Calculations on NaRhCl4 (C2/c) with r2SCAN+rVV10 yield an electron density of states mass of 10 m_e, an effective density of conduction states at 300 K of 7.9e+20 per cm³, a distance to the next conduction band of 0.00 eV, a hole mass of 5.7 m_e, a hole density of states mass of 9.1 m_e and an effective density of valence states at 300 K of 6.9e+20 per cm³.
Calculations on K₅LiBr₆ (C2/m, monoclinic) with r2SCAN+rVV10 yield an electron density of states mass of 0.38 m_e, an effective density of conduction states at 300 K of 6e+18 per cm³, a distance to the next conduction band of 1.76 eV, a hole mass of 3.2 m_e, a hole density of states mass of 4.2 m_e and an effective density of valence states at 300 K of 2.1e+20 per cm³.
Calculations on Tl3Pr2TmTe6 (C2/m) with r2SCAN+rVV10 yield an electron density of states mass of 2.6 m_e, an effective density of conduction states at 300 K of 1e+20 per cm³, a distance to the next conduction band of 0.18 eV, a hole mass of 0.23 m_e, a hole density of states mass of 0.22 m_e and an effective density of valence states at 300 K of 2.6e+18 per cm³.
With r2SCAN+U, we obtain for NbW₃(PO₄)₆ (P1, triclinic) an electron density of states mass of 2.4 m_e, an effective density of conduction states at 300 K of 9.2e+19 per cm³, a distance to the next conduction band of its spin of 0.04 eV, a distance to the conduction bottom of the other spin of 0.42 eV, a hole mass of 28 m_e and a hole density of states mass of 10 m_e.
Calculations on TlAgZrSeS₂ (P2₁/m, monoclinic) with r²SCAN yield an electron density of states mass of 3.9 m_e, an effective density of conduction states at 300 K of 1.9e+20 per cm³, a distance to the next conduction band of 0.16 eV, a hole mass of 0.86 m_e, a hole density of states mass of 1.8 m_e and an effective density of valence states at 300 K of 6.3e+19 per cm³.
Calculations on CeMgTcN₃ (P2₁/m, monoclinic) with r²SCAN yield an electron density of states mass of 2.8 m_e, an effective density of conduction states at 300 K of 1.1e+20 per cm³, a distance to the next conduction band of 0.05 eV, a hole mass of 2.2 m_e, a hole density of states mass of 8.4 m_e and an effective density of valence states at 300 K of 6.1e+20 per cm³.
Calculations on Na₄EuSi₂Se₆ (C2, monoclinic) with r2SCAN+rVV10 yield an electron density of states mass of 0.91 m_e, an effective density of conduction states at 300 K of 2.2e+19 per cm³, a distance to the next conduction band of its spin of 0.30 eV, a distance to the conduction bottom of the other spin of 0.22 eV, a hole density of states mass of 32 m_e and an effective density of valence states at 300 K of 4.6e+21 per cm³.
Calculations on Ga2SnTe (I-42d) with r2SCAN+rVV10 yield an electron density of states mass of 0.030 m_e, an effective density of conduction states at 300 K of 1.3e+17 per cm³, a distance to the next conduction band of 0.63 eV, a hole mass of 0.36 m_e, a hole density of states mass of 0.69 m_e and an effective density of valence states at 300 K of 1.4e+19 per cm³.